First-principles data

Compound	Symmetry	System	Method	Remark	Result
EtSH adsorbed on amorphous SiO2 with 2.1 OSiMe3 and 2.1 OH per nm²	-	coverage 0.69 per nm², intact	rev-vdW-DF2//r²SCAN+rVV10	not checked against measurements; distant slab atoms move, so it may depend on the cell's size; one small patch, and a learned potential made the glass; the surface is metastable, as it has a lower form	electronic adsorption energy ΔE_ads, exothermic negative -0.45 eV
amorphous In-Ga-Zn oxide (In:Ga:Zn = 1:3:2)	-	O atom (bonded to 1 In, 1 Ga and 2 Zn; 3.57 Å from the defect) at interstitial H (charge -1; as a hydroxyl; nearest metals Zn at 2.4 Å, In at 2.7 Å, In at 2.8 Å, Ga at 2.8 Å and Ga at 3.0 Å)	LAK on r²SCAN geometries	such values missed their lab check; a learned potential made the glass; it may ionize in a larger cell; metals trap two of the electrons, and in HSE06 such forms are almost never as stable as charge +1; the sign means little, as η is near 1	¹⁷O C_Q -2.20 MHz
W on free-standing pristine 1L 1H-WSe2 under +2% biaxial strain (tensile)	-	-	rev-vdW-DF2 on r²SCAN+rVV10 geometries	the same calculation in r2SCAN+rVV10 missed its lab check; a lower state that displaces an atom of the sheet isn't counted	binding energy at the most stable site, relative to the free atom (positive = bound) 4.31 eV
clean NiAl(110)	-	surface Al atom (bonded to 6 Ni and 4 Al, and to I of the adsorbate; level with the adsorbate-free surface's top heavy atom; one of 2 alike) beside reacted TiI4 (split into I3Ti (on Ni) and I (on Al and Ni)), θ = 1.08 nm⁻²	r²SCAN+rVV10	other products may be lower	shortest Al-Ni bond distance 2.42 Å; longest Al-Ni bond distance 2.56 Å; smallest bonded Al–Al distance 2.86 Å; d_max(Al–Al) 2.92 Å; Al–I(ads) bond length 2.95 Å
Si2N2O	Cmc21	Mn interstitial, in the lowest-lying minimum on its diffusion path	DFT (PBEsol)	not checked against measurements	relaxation volume for q = +2, EF at the VBM -12.4 Å3; relaxation volume for q = +2, EF at the CBM 8.3 Å3
β-Si3N4(0001) covered with NH2 (6.0 nm⁻²) and NH (6.0 nm⁻²)	-	band of the symmetric N-H stretch of hydrogen-bonded NH2 bonded to Si (one mode per cell) at the reacting site before the step N-MoCl4* + NH3 → N-MoCl3(NH2)* + HCl (earlier: MoCl5 binds at N-H and loses Cl as HCl; one surface proton had also moved), simulation cell of 1.5 nm²	DFT (PBEsol)	-	mean bond length ⟨r⟩ of the stretching bonds 1.028 Å
bare Ru(0001) surface	-	C atom (bonded to 2 H, C and Al, and to Ru of the surface; one of 2 alike) of intact adsorbed AlEt3, θ = 0.99 nm⁻²	r²SCAN ΔSCF on r²SCAN+rVV10 geometries	its lab check passed, but had no case like this; partly dissociated, with a bond stretched by over 18%	binding energy Eb of the carbon 1s level with respect to the Fermi energy after calibration to one experimental line 284.00 eV
hydroxylated (111)-oriented slab of bixbyite In2O3 with 3.4 bridged OH groups per nm²	-	surface O atom (bonded to 2 In, and to Hf of the adsorbate; 0.3 Å below the adsorbate-free surface's top heavy atom) beside the adsorbed product of the step O-H* + HfCl4 → O-HfCl3* + HCl, θ = 0.56 nm⁻²	r²SCAN on r²SCAN+rVV10 geometries	the product may have lower forms	initial-state Bader charge of O (no core hole) -1.27 e; O Bader charge (core-hole state, incl. hole charge) -0.79 e
isolated neutral Ga–Ta atom pair	-	head-on approach along the lowest potential curve found, at the stated c.m. energy	scalar-relativistic ωB97M-V	not checked against measurements	internuclear separation at closest approach for E = 300 eV 0.879 Å; internuclear separation at closest approach for E = 1000 eV 0.658 Å; internuclear separation at closest approach for E = 3000 eV 0.483 Å
interstitial H in amorphous In-Ga oxide (In:Ga = 1:5)	-	180-atom sample no. 5	HSE06 + transition-state theory with r²SCAN prefactors	a learned potential made the glass; the activation energy is too high, to judge by measurements	defect diffusivity at 100 °C in charge state +1, as log10(D in cm²/s) -17.5; defect diffusivity at 200 °C in charge state +1, as log10(D in cm²/s) -14.1; defect diffusivity at 300 °C in charge state +1, as log10(D in cm²/s) -11.9; defect diffusivity at 400 °C in charge state +1, as log10(D in cm²/s) -10.4
dissociation of adsorbed SiHF into adsorbed SiF and H on Ir(211)	-	-	r²SCAN+rVV10//rev-vdW-DF2	not checked against measurements	reaction energy at infinite separation of the adsorbed species -1.93 eV
4H-SiC	P63mc	Mg on C's site, 4H polytype, quasi-cubic (k) C site, charge +4, Mg relaxed off the site, like an interstitial beside a vacancy	DFT (PBEsol)	from a small supercell, whose images affect the defect strongly; rough, as an atom is too loosely held to be harmonic	Mg–C bond-stretching force constant (closest C atom among the neighbours of Mg and of its original site) 4.3 eV/Å²; Mg–Si bond-stretching force constant (closest Si atom among the neighbours of Mg and of its original site) 9.7 eV/Å²; spring constant for stretching between magnesium and each of the 2nd through 3rd closest silicon atoms adjacent to it or to its initial position 7.1 eV/Å²; Mg–Si stretching force constant for the 4th nearest Si among the neighbors of Mg and of its initial site 1.9 eV/Å²
amorphous Al2O3 with an OH density of 7.2 per nm², holding the product of O-H* + MoOCl4 → O-MoOCl3* + HCl	-	reaction MoOCl3* + H2 → MoHCl3(OH)*, supercell area of 1.11 nm²	HSE06-D3(BJ)//r²SCAN+rVV10	not checked against measurements; one patch of a glass that a learned potential made; the slab has a lower form	activation energy from the adsorbed state 2.08 eV; ΔETS (vs. separated reactants) 1.94 eV; E(adsorbed products) − E(separated reactants), with the surface annealed 0.29 eV
polar orthorhombic (Pca21) Hf0.5Zr0.5O2 with Ca on 3.12% of the cation sites and compensating vacancies on 1.56% of the O sites	-	stress-free, one quasi-random Zr16Hf15CaO63 cell, uniform polarization reversal with the polar and spacer layers swapping roles	r2SCAN meta-GGA	not checked against measurements	total energy change on polarization reversal with the dopant configuration frozen 16.0 meV per formula unit; spontaneous polarisation along c, taken as half the switched charge 47.5 μC/cm2
SOCl2 adsorbed at the bare (100) face of cubic TaN, distorted	-	coverage 0.65 per nm², reacted: split into SO (on Ta) and 2 × Cl (on Ta), 2 S-Cl bonds opened	r²SCAN+rVV10	this method missed its lab check; distant slab atoms move, so it may depend on the cell's size; the thin slab distorts; the surface is metastable, as it has a lower form	adsorption energy of the reacted state relative to the gas-phase molecule (negative if exothermic) -8.25 eV
surface reaction TiH(NH)F_ads → TiH(NH)_ads + F_ads on TiN(100), N/Ti termination	-	-	r²SCAN+rVV10//rev-vdW-DF2	the same calculation in rev-vdW-DF2 missed its lab check	activation energy (Ea) relative to the adsorbed reactant state 1.88 eV